First-principles data

DFT-r2SCAN gives Ga6Cu2Co (space group I4/mmm) a K_0 of 106 GPa.

DFT-r2SCAN gives PbSm3C (space group Pm-3m) a volume per atom of 25.6 Å3/atom.